Simulation summary

According to DD-PBE0 on HSE06 geometries, a Bi-vacancy complex (Va_Ge–Bi_Ge) in diamond-cubic germanium (Fd-3m, #227) (at the measured lattice, charge 0, spin 1/2, about Cs symmetry, nucleus: Ge with 3 Ge at 2.44 to 2.45 Å and 1 Bi at 2.76 Å, 4.58 Å from the atom with the most spin, mean of 2 alike) (remark: probably depends on the cell's size; sensitive to the k-mesh; the isotropic part lacks core polarization) has a ⁷³Ge isotropic HF parameter a of -4.92 MHz and a ⁷³Ge axial hyperfine parameter b (defined by A∥ = a + 2b) of -1.69 MHz.